Computed values

double perovskite Ba2LuSbO6, (111) surface plane, terminated by half a plane of Lu over BaO3, from the bulk band edges by HSE06 hybrid DFT → EA -1.42 eV
phi-AgIn2 in I4/mcm, neutral Ag vacancy, Ag-rich by r2SCAN meta-GGA → E_form 0.35 eV
LaIrGe3 in I4mm, (101) surface plane, terminated by half a plane of La over Ge by r2SCAN meta-GGA → averaged surface energy E_surf 1.18 J/m^2, average tensile surface stress (τ_11 + τ_22)/2 1.6 N/m
hexagonal La2O3, Pd_La by HSE06 hybrid DFT (remark: further charges may be stable) → transition level (−/3−) above E_v 3.24 eV, transition level (−/3−) below E_c 2.03 eV